First-principles data

r²SCAN gives the (11-20) surface of NiCuAl3 (R3m) (4.2 Å film) (remark: doubtful) an average DOS within approximately ±0.2 eV of the Fermi level of 0.706 states/eV per atom. DFT-LDA predicts that the (110) surface of Mg2Y2Cu (Ibam) (11.5 Å film) has an average DOS within approximately ±0.2 eV of the Fermi level of 1.134 states/eV per atom. HSE gives the (10-10) surface of Y2RuFe3 (P63/mmc) (13.1 Å film) an average DOS within approximately ±0.2 eV of the Fermi level of 0.446 states/eV per atom, a spin polarization around the Fermi energy of -22.98 % and a largest on-site spin moment of 3.162 Bohr magnetons. optPBE-vdW gives the (100) surface of Zn4Th (I4/mmm) (d_slab = 8.4 Å) an average DOS within approximately ±0.2 eV of the Fermi level of 0.815 states/eV per atom. r2SCAN+D3(BJ) gives InCu8 (I4/mmm) an average DOS within approximately ±0.2 eV of the Fermi level of 0.300 states/eV per atom. GGA-PBEsol gives the (110) surface of ordered Hf0.2Zr0.8Zn (P4/mmm) (d_slab = 9.3 Å) an average DOS within approximately ±0.2 eV of the Fermi level of 0.935 states/eV per atom. r²SCAN predicts that the (10-10) surface of D019 WIr3 (P63/mmc) (14.3 Å film) (remark: doubtful) has an average DOS within approximately ±0.2 eV of the Fermi level of 0.677 states/eV per atom. BEEF-vdW gives the (110) surface of GaCu2Mn (Fm-3m) (d_slab = 8.3 Å) an average DOS within approximately ±0.2 eV of the Fermi level of 0.449 states/eV per atom and a largest on-site spin moment of 3.920 Bohr magnetons. DFT-LDA predicts that the (10-11) surface of PdCo (R-3m) (d_slab = 9.1 Å) has an average DOS within approximately ±0.2 eV of the Fermi level of 1.126 states/eV per atom, a spin polarization around the Fermi energy of -57.71 % and a largest on-site spin moment of 1.909 Bohr magnetons. r²SCAN gives CoRu5Nb4 (C2/m) an average DOS within approximately ±0.2 eV of the Fermi level of 0.535 states/eV per atom. DFT-LDA gives the (001) surface of Ga2Mg5 (C2/c) (d_slab = 9.1 Å) an average DOS within approximately ±0.2 eV of the Fermi level of 0.372 states/eV per atom. r2SCAN+rVV10 gives the (10-10) surface of Zr3FeAl3Si2 (P-62m) (5.7 Å film) an average DOS within approximately ±0.2 eV of the Fermi level of 0.562 states/eV per atom. r2SCAN+SOC gives the (10-11) surface of YSi2 (P6/mmm) (15.7 Å film) an average DOS within approximately ±0.2 eV of the Fermi level of 0.496 states/eV per atom. r2SCAN+D3(BJ)-ATM gives Se (Pm-3m) an average DOS within approximately ±0.2 eV of the Fermi level of 0.471 states/eV per atom and a mean Fermi velocity ⟨vF⟩ of 16.48 10⁵ m/s. r²SCAN gives the (110) surface of Ba2SrCa (F-43m) (16.6 Å film) (remark: doubtful) an average DOS within approximately ±0.2 eV of the Fermi level of 1.463 states/eV per atom. HSE predicts that the (11-20) surface of InTiHfN (P-3m1) (d_slab = 7.9 Å) (remark: doubtful) has an average DOS within approximately ±0.2 eV of the Fermi level of 0.408 states/eV per atom. GGA-PBEsol predicts that the (010) surface of Al3Fe3Mn2 (Immm) (d_slab = 9.9 Å) (remark: doubtful) has an average DOS within approximately ±0.2 eV of the Fermi level of 0.895 states/eV per atom, a spin polarization around the Fermi energy of -17.57 % and a largest on-site spin moment of 1.900 Bohr magnetons. r2SCAN+rVV10 gives the (11-20) surface of MoTa2N3 (P-6m2) (d_slab = 8.7 Å) an average DOS within approximately ±0.2 eV of the Fermi level of 0.386 states/eV per atom. GGA-PBEsol predicts that the (100) surface of Zn2Ca2Sr (Cmmm) (d_slab = 6.6 Å) (remark: doubtful) has an average DOS within approximately ±0.2 eV of the Fermi level of 0.904 states/eV per atom. r2SCAN+SOC gives the (10-10) surface of Ti2NbC3 (P-3m1) (d_slab = 8.0 Å) an average DOS within approximately ±0.2 eV of the Fermi level of 0.271 states/eV per atom. optB88-vdW predicts that the (100) surface of VTi2O6 (Pnnm) (d_slab = 9.3 Å) has an average DOS within approximately ±0.2 eV of the Fermi level of 0.259 states/eV per atom, a spin polarization around the Fermi energy of 99.39 % and a largest on-site spin moment of 1.482 Bohr magnetons. r²SCAN gives a (100)-oriented slab of SnMgP (~9 Å thick, indexed on the ordered crystal's axes, outermost Mg replaced by In) (remark: doubtful) an average DOS within approximately ±0.2 eV of the Fermi level of 0.540 states/eV per atom. GGA-PBEsol predicts that the (001) surface of CuPt (I41/amd) (d_slab = 9.5 Å) has an average DOS within approximately ±0.2 eV of the Fermi level of 1.210 states/eV per atom. SOGGA gives the (001) surface of CoPd2 (I4/mmm) (22.2 Å film) an average DOS within approximately ±0.2 eV of the Fermi level of 1.068 states/eV per atom, a spin polarization around the Fermi energy of -67.52 % and a largest on-site spin moment of 2.075 Bohr magnetons.